DFT-r2SCAN predicts that CaZn2Cu3 in Cmmm (+3% uniaxial strain along [100]) has an axial stress under uniaxial loading (tensile positive) of 2.400 GPa.
rev-vdW-DF2 gives orthorhombic BaPbO2 in Pma2, #28 (+3% uniaxial strain along [100], other dimensions held) an axial stress under uniaxial loading (tensile positive) of 2.952 GPa.
DFT-PBE gives rhombohedral MgGePBi in R3m, #160 (-1.6% uniaxial strain along [1-100]) (remark: doubtful: the k-mesh, or the interpolation on it, may be too coarse) an axial stress under uniaxial loading (tensile positive) of -1.344 GPa.
DFT-PBE predicts that beta-Si3N4 (+3% uniaxial strain along [11-20], other dimensions held) has an axial stress under uniaxial loading (tensile positive) of 11.71 GPa.
DFT-PBEsol gives CsSnI2Br perovskite in P4/mmm, #123 (+1% uniaxial strain along [100]) an axial stress under uniaxial loading (tensile positive) of 0.431 GPa.
DFT-PBE gives LaSnAlTiO6 in F-43m (+2% uniaxial strain along [111], other dimensions held) an axial stress under uniaxial loading (tensile positive) of 1.117 GPa.
DFT-PBE gives α-FeSO4 in Cmcm, #63 (+2.4% uniaxial strain along [100]) (remark: doubtful) an axial stress under uniaxial loading (tensile positive) of 1.604 GPa.
DFT-PBE gives chalcopyrite CuInSe2 in I-42d (+2% uniaxial strain along [001]) (remark: doubtful) an axial stress under uniaxial loading (tensile positive) of 0.684 GPa.
DFT-PBE gives monoclinic CdZn3Se3Te in Cm, #8 (-3.6% uniaxial strain along [010]) an axial stress under uniaxial loading (tensile positive) of -2.267 GPa.
DFT-PBE predicts that orthorhombic Ga2AlInSb4 in Pmm2, #25 (+3% uniaxial strain along [010]) has an axial stress under uniaxial loading (tensile positive) of 1.840 GPa.
DFT-PBEsol predicts that Pb2SSe in P4/nmm (-0.8% uniaxial strain along [001]) has an axial stress under uniaxial loading (tensile positive) of -1.209 GPa.
DFT-PBEsol predicts that orthorhombic Ca2Cu in Pnma, #62 (+3.6% uniaxial strain along [100]) (remark: doubtful) has an axial stress under uniaxial loading (tensile positive) of 0.844 GPa.
DFT-PBE gives InGaN2 in Pmc21 (-1.5% uniaxial strain along [001], other dimensions held) (remark: doubtful) an axial stress under uniaxial loading (tensile positive) of -4.098 GPa.